[RPA@r²SCAN] HfInS2 (R-3m): formation energy = -1.31 eV/atom
[r²SCAN-L] ScPt5In2 (I4/mmm, #139): density of states within about 0.2 eV of the Fermi level = 0.266 states/eV per atom
[r2SCAN meta-GGA] BaCaRuInO6 (F-43m, #216) (remark: not the ground state): net magnetic moment = 0.30 μB/atom
[optB88-vdW] In3AlN2Sb2 (Cm) (remark: doubtful: it includes the strain energy of another functional's geometry): formation energy = -0.06 eV/atom